{"formula": "ZrPu3K4Se8", "sg": "No. 166", "xc": "r2SCAN+rVV10", "Fermi-level DOS projected onto Pu 6d orbitals (per eV per Pu atom)": 0.27, "Fermi-level DOS projected onto Pu 5f orbitals (per eV per Pu atom)": 2.05, "Fermi-level DOS projected onto Zr 4d orbitals (per eV per Zr atom)": 1.15, "Fermi-level DOS projected onto Se 4p orbitals (per eV per Se atom)": 0.045}